With HISS, we obtain for Al₅As₃Sb₂ (R3m, No. 160) a theoretical band gap of 1.62 eV.

Calculations on Li₂GaAlSe₄ (I-42m, No. 121) with DFT (r2SCAN) yield an energy of formation of -1.14 eV/atom.

With DFT (r2SCAN), we obtain for rhombohedral LaGaO3 (R-3c) (+1.2% uniaxial strain along [1-100]) a theoretical band gap of 4.36 eV. In experiments on unstrained LaGaO3 (orthorhombic perovskite, Pnma), the band gap is 4.4 eV.

Calculations on Ba₂CoZnO₂Se₂ (P3m1, No. 156) (in the unit cell of Sr₂CoZnO₂Se₂) with PBEsol+DMFT yield a largest lasting moment of a d shell in the paramagnet of 2.799 μB and a largest instantaneous moment of a d shell of 2.840 μB.

Calculations on CsSe (P-6m2, No. 187) with DFT (r2SCAN) (remark: without LO-TO splitting) yield a top optical phonon of 251 cm-1.

Calculations on FeSb₂ (I4/mcm, No. 140) (in the unit cell of FeBi₂) with DFT (PBEsol) yield a net moment of 0.81 μB/atom.

Calculations on Lu₂Rh₂Sb (Immm, No. 71) (in the unit cell of La₂Rh₂Sb) with HISS+SOC yield a density of states within about 0.2 eV of the Fermi level of 0.303 states/eV per atom.

Calculations on AlB2 (P6/mmm) with DFT (r2SCAN) yield a volume of 8.4 Å³/atom.